{"formula": "L12 Pt3Sn", "sg": "Pm-3m", "case": "Sb substituting for Sn, 1 in 8", "xc": "HSE06", "remark": "doubtful: it includes the strain energy of another functional's geometry", "substitution energy [eV]": 0.92}
{"formula": "Sc5Pd2As", "sg": "Fmmm", "case": "As_Pd^0, 32-atom cell, from the pure elements", "xc": "r2SCAN+SOC", "remark": "doubtful: it includes the strain energy of another functional's geometry", "defect formation energy [eV]": -0.93}
{"formula": "In5P4Sb (010) surface", "sg": "Imm2", "case": "10.6 Å film", "xc": "mTASK", "calculated smallest direct gap [eV]": 1.468}
{"formula": "LiBa2Sr2B3N6", "sg": "Fmmm", "xc": "HSE06", "calculated band gap [eV]": 3.31}